Formula	Symmetry	Case	Method	Result
Ag3CuF6	P21/c	-	r²SCAN	magnetic moment 0.00 μB/atom
Ti4MnAl3	P4/mmm	double counting: fixed, bands: r2scan, kelvin: 600	r2SCAN+DMFT at 600 K with a fixed double counting, paramagnetic	DMFT gap in the paramagnetic phase 0.0 eV; correlation-induced mass enhancement calculated with DMFT 1.25; DMFT-calculated electronic heat capacity coefficient per f.u. 27.7 mJ/(mol K²); largest long-lived local moment along one axis in paramagnetic DMFT 0.27 μ_B; largest DMFT instantaneous local moment m_inst along the spin quantisation axis 1.75 μ_B